Simulation summary

formula & space group & system & method & remark & phonon contribution to the basal-plane electrical resistivity at room temperature [μΩ-cm] & phonon resistivity ρ_ph parallel to c at room temperature [μΩ-cm] & EPC constant λ & electron mean free path at room temperature [nm] & measured \\
\hline
ScPt2Cd & I-4m2 & - & r²SCAN & - & 9.479 & 11.55 & 0.189 & 17.84 & - \\
Sn2InTe3 & P-3m1 & - & PBEsol & doubtful & 56.65 & 45.03 & 0.684 & 4.723 & - \\
Ta2SrBaO6 & P4/mmm & - & r²SCAN & - & 9.955 & 9.839 & 0.236 & 15.51 & - \\
Al5Cu & P-3m1 & - & r²SCAN & - & 5.234 & 8.124 & 0.492 & 13.09 & - \\
Cu2PtIr & P4mm & in the unit cell of IrNiCu2 & r²SCAN & - & 8.840 & 13.15 & 0.327 & 8.814 & - \\
Cu4Mo & I4/m & - & r²SCAN & - & 51.26 & 32.09 & 0.327 & 3.442 & - \\
InCu2Ni & P4/mmm & - & r²SCAN & - & 7.202 & 9.696 & 0.263 & 11.06 & - \\
Pt2Ir3La & P6/mmm & - & r²SCAN & - & 33.76 & 26.15 & 0.632 & 3.780 & - \\
MoRu2 & P63/mmc & - & PBEsol & - & 14.31 & 17.70 & 0.675 & 4.866 & - \\
SnCa4P & P4/mmm & - & r²SCAN & - & 51.33 & 34.79 & 0.217 & 8.765 & - \\
ZnCuPtSr & R3m & - & r²SCAN & - & 9.600 & 49.82 & 0.291 & 12.86 & - \\
Zn5CuPd2 & I4/mmm & - & r²SCAN & - & 8.142 & 7.801 & 0.407 & 11.14 & - \\
Al3CuBa & I4mm & - & r²SCAN & - & 20.26 & 31.60 & 0.495 & 6.569 & - \\
ZrHf3C2S2 & P3m1 & - & r²SCAN & - & 12.47 & 26.88 & 0.157 & 20.82 & - \\
Ru2PtTi & P4/mmm & - & r²SCAN & - & 19.22 & 21.71 & 0.780 & 3.889 & - \\
SnZnTi2 & P4/mmm & in the unit cell of Ti2ZnAl & PBEsol & - & 20.04 & 46.66 & 0.398 & 4.499 & - \\
Zn2Au2LaMg & P-3m1 & - & r²SCAN & - & 28.42 & 73.37 & 0.820 & 4.540 & - \\
Zr5C2N3 & P-6m2 & in the unit cell of Nb5C2N3 & PBEsol & - & 49.30 & 26.28 & 0.637 & 3.584 & - \\
PdPtNb2 & P4/mmm & - & r²SCAN & - & 12.44 & 9.837 & 0.410 & 7.832 & - \\
Ga3IrSr & I4mm & - & r²SCAN & - & 22.45 & 37.47 & 0.637 & 5.554 & - \\
Cu6AlIr & P4/mmm & - & r²SCAN & - & 6.960 & 8.751 & 0.151 & 20.58 & - \\
NiHfTi2 & P4/mmm & - & r²SCAN & - & 55.40 & 73.96 & 0.689 & 2.275 & - \\
NbZr5N6 & P-6m2 & - & r²SCAN & - & 78.33 & 24.89 & 0.596 & 4.814 & - \\
fluorite-type cobalt disilicide & Fm-3m & (111)-plane biaxial strain: +2% & r²SCAN & - & 10.31 & 10.20 & 0.424 & 9.844 & unstrained CoSi2 (Fm-3m): resistivity 15 μΩ cm (single crystal, 298 K, high residual resistivity from defects); unstrained CoSi2 (fluorite, Fm-3m): resistivity 15 μΩ cm (298 K, approximate) \\
InZr3 & P6_3/mmc & in the unit cell of Ti3In & PBEsol & - & 63.19 & 31.44 & 0.433 & 6.389 & - \\
CuWTi2 & P4/mmm & - & r²SCAN & - & 31.03 & 31.21 & 0.638 & 3.121 & - \\
ZrPd5As & P4/mmm & - & r²SCAN & - & 32.03 & 28.63 & 0.224 & 10.04 & - \\
ZnCaGe & P4/nmm & in the unit cell of CaZnSn & PBEsol & - & 51.50 & 357.2 & 0.268 & 10.37 & - \\
AuZr & P4/mmm & - & PBEsol & - & 19.84 & 22.09 & 0.865 & 3.395 & - \\
Zr2AlIn & I4/mmm & on the lattice of Zr2ZnIn & r²SCAN & - & 15.32 & 39.26 & 0.406 & 6.909 & - \\
Zn3Ag & I4/mmm & - & r²SCAN & - & 6.576 & 8.274 & 0.423 & 14.26 & Ag0.25Zn0.75 (alloy, P63/mmc): electron–phonon coupling constant 0.312 \\
TaYSb & P4/nmm & in the unit cell of YHfSb & PBEsol & - & 27.50 & 57.16 & 0.308 & 6.012 & - \\